DFT results

GW (G0W0@r2SCAN) run on Ga2Al4O9 in P-3c1, start: r²SCAN finished: calculated energy gap = 7.83 eV
PBE run on OsGa3 in P42/mnm finished: calculated energy gap = 0.67 eV